First-principles data

| Formula | Space group | Functional | Calculated band gap [eV] |
|---|---|---|---|
| RbCu4S3 | P4/mmm | HSE | 0.00 |